Calculated properties

With PET-OMat-S (machine-learned potential), we obtain for monoclinic GaIn₃O₆ in Pm (uniaxial [100] strain of +2%) a V/N of 13.0 Å^3/atom.

Calculations on Ti3W9Al4 in C2 (+1.6% biaxial strain in the (001) plane, other dimensions held) with EAM (force field) yield a strain-induced change in total energy of 15.04 meV atom⁻¹ and a direction-averaged in-plane stress σip (positive for tension) of 8.574 GPa.

With DFT-LDA, we obtain for monoclinic CoAuSe₄ in P2₁/c (+2% biaxial strain parallel to (001), zero out-of-plane strain) a N(E) within ~0.4 eV of EF of 0.577 states/eV per atom.

With r²SCAN, we obtain for monoclinic KLaSiS₄ in P2₁/m (uniaxial [100] strain of -1.5%) a V/N of 25.8 Å^3/atom.

As measured, GaFeO3 (Pc2_1n, Pna21) has an ordered moment of 4.5 μB (for Fe, Fe2 site). Calculations on cubic GaFeO₃ in Pm-3m with r²SCAN yield a N(E) within ~0.2 eV of EF of 0.340 states/eV per atom, a spin polarisation near the Fermi level of -22.55 % and a max. atomic spin moment ms of 2.988 μ_B.

With GGA-PBEsol, we obtain for CoGe2 in Cmce a N(E) within ~0.4 eV of EF of 0.406 states/eV per atom.

With vdW-DF-cx, we obtain for a sheet of GeSb2Se4 (+0.8% biaxial strain in its plane) (remark: doubtful) a CBM depth below vacuum of 4.87 eV.

With r²SCAN, we obtain for W3MoO12 in Cm (-1.2% uniaxial strain along [100]) a unit-cell parameter a of 10.60 angstrom, a cell parameter along the b axis of 10.77 angstrom, a unit cell dimension c of 3.925 angstrom, a theoretical density of 6.223 g/cm³, a mean NN distance of 1.786 angstrom and a smallest first-neighbour distance of molybdenum of 1.723 angstrom.